We ran DFT-HSE06 on Si-site Zn in sinoite (Si2N2O) (net magnetization 2 μB (q = 0), 1 μB (q = -1), metastable geometry for q = -1) (remark: the carrier changes its orbital on the way; such barriers missed their lab check, and real ones can be far lower) and found that its hole capture barrier from Marcus theory (initial charge state -1) is 0.06 eV. We ran r2SCAN+rVV10 on a (001)-oriented TiO2/GeO2 superlattice in the rutile structure (1 and 3 cation planes in turn, stress-free, space group Cmmm, the ideal rutile cell's axes a ≤ b) (remark: not checked against measurements) and found that its cell parameter a is 4.450 Å, its unit-cell edge length b is 4.450 Å, its c-axis length is 2.900 Å, its cell volume divided by the number of formula units is 28.71 Å^3 and its maximum deviation of the cell angles from 90° is 0.3 deg. When the (2 2 -1) free surface of RuAl in Pm-3m (miscut from (110), not reconstructed, energetically preferred edge in PBEsol at the middle of the chemical potential range, most undercoordinated atom aluminum with 7 neighbors, 0.5 Al atoms per period above the bulk-plus-terrace count) is calculated with r2SCAN+rVV10 on rescaled PBEsol geometries (remark: not checked against measurements), the work function φ is 4.70 eV. When the reaction Si-N + H2 → Si-H + H-N of one molecule with one Si-N bond in Si44N62H26 model of a-SiN:H with 20% hydrogen content (lowest value found among bonds of this type) is calculated with rev-vdW-DF2 on r2SCAN+rVV10 geometries (remark: barely checked against measurements; the glass is a bond-switching model; probably about 0.2 eV too low, to judge by coupled cluster on molecules; the attacked bond doesn't fully break), the ETS (vs. free gas + empty glass) is 1.29 eV. We ran LAK on r2SCAN geometries on an O atom (bonded to 2 Ga and 1 Zn at 1.82 to 2.00 Å) in a-InGaZnO4 (cooling rate 3 K/ps) (melt-quench model no. 7, without defects) (remark: such values missed their lab check; a learned potential made the glass) and found that its nuclear quadrupole coupling constant C_Q of ¹⁷O is 4.29 MHz. When a Zn atom (bonded to 4 O; to 5 O without the defect; 2.34 Å from the defect) at an O vacancy (charge +2; the missing O was bonded to 1 In, 1 Ga and 2 Zn; nearest metals Zn at 2.3 Å, Zn at 2.3 Å, Ga at 2.9 Å, Ga at 3.2 Å and In at 3.7 Å) in non-crystalline In–Ga–Zn oxide with [In]:[Ga]:[Zn] = 4:2:3 is calculated with DFT-r2SCAN (remark: such values missed their lab check; a learned potential made the glass; includes a lasting rearrangement of the glass), the zinc-67 quadrupolar coupling C_Q is 33.5 MHz and the EFG asymmetry parameter η is 0.47. When the first transition state in the aqueous cleavage of the Si-O bond of Si(OH)2(O⁻)-OSiH3 (a cluster model of SiO2 in an alkali) by OH⁻ (3 further explicit waters, etchant at 1 mol/L, associative path; at this point: Si-O forms) is calculated with ωB97M-V/SMD//B3LYP-D4 (remark: continuum solvation is poor at so high a charge), the Wiberg bond index of the Si–O bond to the leaving group is 0.57, the intrinsic atomic orbital partial charge on the central silicon atom is 1.82 e, the intrinsic atomic orbital (IAO) charge of the departing oxygen is -1.04 e and the Si-O Wiberg bond order (forming bond) is 0.25. When cyclo[CH2CHCHCHCHCH]/Mo5Si3(110) adsorption system (Si-terminated surface) is calculated with rev-vdW-DF2, the net QTAIM charge on the adsorbate is -1.48 e, the adsorbate-induced work function change, one adsorbate per 1.01 nm² is -0.56 eV and the upper end of the adsorbate's harmonic vibrational spectrum is 3077 cm⁻¹.